Computed values

HgIn2Se4 (mercury indium selenide) (space group I-4, No. 82) | r2SCAN and r2SCAN+rVV10 | largest component of the Pockels tensor: 7.23 pm/V | largest product of the cubed refractive index and the Pockels coefficient: 154 pm/V | max. EO figure of merit n³r/εr (εr parallel to the field): 12.1 pm/V
Mg2HgZnS4 (space group I-42m) | r2SCAN | largest component of the Pockels tensor: 4.20 pm/V | largest product of the cubed refractive index and the Pockels coefficient: 49.8 pm/V | max. EO figure of merit n³r/εr (εr parallel to the field): 5.42 pm/V
Ba2BiVO6 (space group Cmc21, No. 36) | r2SCAN | largest component of the Pockels tensor: 2.17 pm/V | largest product of the cubed refractive index and the Pockels coefficient: 14.2 pm/V | max. EO figure of merit n³r/εr (εr parallel to the field): 1.17 pm/V
half-Heusler lithium zinc phosphide | r2SCAN | largest component of the Pockels tensor: 4.35 pm/V | largest product of the cubed refractive index and the Pockels coefficient: 113 pm/V | max. EO figure of merit n³r/εr (εr parallel to the field): 7.98 pm/V | refr. index: 2.961
AuAsO4 (space group I-4, No. 82) | r2SCAN | largest component of the Pockels tensor: 5.78 pm/V | largest product of the cubed refractive index and the Pockels coefficient: 52.8 pm/V | max. EO figure of merit n³r/εr (εr parallel to the field): 9.17 pm/V
Zn2GaTaN4 (space group Pmn21) | r2SCAN | largest component of the Pockels tensor: 1.58 pm/V | largest product of the cubed refractive index and the Pockels coefficient: 24.7 pm/V | max. EO figure of merit n³r/εr (εr parallel to the field): 1.96 pm/V
SrTa4O11 (space group P6322) | r2SCAN | largest component of the Pockels tensor: 0.84 pm/V | largest product of the cubed refractive index and the Pockels coefficient: 8.85 pm/V | max. EO figure of merit n³r/εr (εr parallel to the field): 0.25 pm/V
SnV4O12 (space group C2, No. 5) | r2SCAN | largest component of the Pockels tensor: 3.74 pm/V | largest product of the cubed refractive index and the Pockels coefficient: 28.9 pm/V | max. EO figure of merit n³r/εr (εr parallel to the field): 3.28 pm/V